According to PBEsol, adsorbed O* on the (111) facet of Al (Fm-3m) (non-reconstructed (332) vicinal, 13.1 Å terraces between close-packed type-B steps with triangular microfacets, O occupying fcc hollows at the step, each binding 2 terrace and 1 step-bottom Al, O–O spacing 8.5 Å along the step) (remark: converged only to about 0.04 eV) has a work function minus that of the bare surface of -0.02 eV. According to PBEsol, a foreign Si atom on the (111) crystal face of Rh (Fm-3m) (vicinal (332) face without reconstruction, 12.3 Å terraces separated by close-packed B ledges (triangular microfacets), one Si solute per 8.0 Å of ledge, replacing an outermost-layer Rh atom at the centre of the terrace) (remark: converged only to about 0.04 eV) has a work function minus that of the bare surface of 0.05 eV. According to PBEsol, a foreign Zn atom on the (110) crystal face of Mo (Im-3m) ((5 4 -1) vicinal slab, no reconstruction, steps ∥ [1-11], terraces 11.5 Å across, 1 Zn/8.1 Å of step, Zn-for-Mo substitution at the step edge) (remark: converged only to about 0.04 eV) has a work function minus that of the bare surface of -0.01 eV. At the PBEsol level, a foreign Ga atom on the (111) crystal face of Cu (Fm-3m) (vicinal (332) face without reconstruction, 11.7 Å terraces separated by close-packed B ledges (triangular microfacets), one Ga solute per 7.6 Å of ledge, replacing an outermost-layer Cu atom at the centre of the terrace) (remark: converged only to about 0.04 eV) shows a work function minus that of the bare surface of -0.01 eV. At the PBEsol level, adsorbed atomic H on the (110) surface of NiAl (Pm-3m) (unreconstructed, with the step along [1-11], on the vicinal (5 4 -1) surface with terraces 10.5 Å wide, one H per 9.9 Å of step, with H in the terrace's middle, bonded to 2 Ni of the terrace) (remark: converged only to about 0.04 eV) shows a work function minus that of the bare surface of -0.03 eV.